Computed values

* InGaZnO4 (P2/m), N on O's site next to a vacancy of In, Ga and Zn ordered in rows, charge +1, spin 1/2, on the In site with 6 O at a mean 2.19 Å and the O site with 1 Ga and 3 In at a mean 2.15 Å, about C1 symmetry: DD-PBE0 on HSE06 geometries integrated spin density summed over all Ga sites 0.00 electrons, integrated spin density summed over all In sites 0.02 electrons, integrated spin density summed over all N sites 0.71 electrons, integrated spin density summed over all O sites 0.27 electrons, integrated spin density summed over all Zn sites 0.00 electrons
* HfZrO4 (Pc), Ga on Hf's site next to Si on Hf's site, polar orthorhombic phase, Hf and Zr in alternate (001) planes, charge 0, spin 1/2, about C1 symmetry: PBEsol on HSE06 geometries (remark: a lower, rearranged state exists) integrated spin density summed over all Ga sites 0.00 electrons, integrated spin density summed over all Hf sites 0.00 electrons, integrated spin density summed over all O sites 1.01 electrons, integrated spin density summed over all Si sites -0.01 electrons, integrated spin density summed over all Zr sites -0.01 electrons